DFT results

the D019 Fe₃Sn(213̄0) surface was studied in r2SCAN, where its surface energy equals 1.4 J/m^2.

Within r2SCAN, LaNbO₁₆Sn₃W₃ in P1, no. 1 is found to have a mean atomic volume of 15 Å3/atom.

Within r2SCAN, ordered Zr₀.₅Ti₀.₅Fe₂ in F4̄3m, no. 216 is found to have a ρ_calc of 7.11 g/cm³, an energy above the convex hull of competing phases of 0 meV/atom, a cohesive energy per atom of 5.05 eV atom⁻¹ and a DOS(E_F) of 0.66 per eV per atom.

Ga₂HgS₂ in R3̄m, no. 166 was studied in r²SCAN+rVV10, where its E_form equals -0.5 eV atom⁻¹.

The (100) surface of BaPdF5 in C2/c was studied in r2SCAN, where its ionization energy equals 7.5 eV.

Within HSE06, BaGa₂La₂O₈Pb in P2₁, no. 4 is found to have a theoretical direct band gap of 5.07 eV and a theoretical energy gap including spin-orbit interaction of 4.60 eV.

AsIn₃MgSe₄ in R3m, no. 160 was studied in r²SCAN+rVV10 (remark: without LO-TO splitting), where its top zone-centre optical mode equals 310 cm⁻¹.

Within MPB, on r²SCAN with the gap of HSE06, wulfenite (PbMoO4) in I41/a is found to have a minimum waveguide pitch (two guides, λ = 450 nm) of 546 nm.

Within r²SCAN, from the Fermi surface, BaK₄Rb in P3̄m1, no. 164 is found to have an average unscreened plasma frequency of 3.27 eV.

The (001) surface of Cu2CdSiS4 in P-42m was studied in r2SCAN, where its surface energy equals 0.3 J/m^2.

the Cl₇Na₃Sn(310) surface in Cm, no. 8 was studied in r²SCAN+rVV10, where its surface energy equals 0.2 J/m^2.

Within r2SCAN, the (105) surface of Fe2Rh in I4/mmm is found to have a surface energy of 2.6 J/m^2.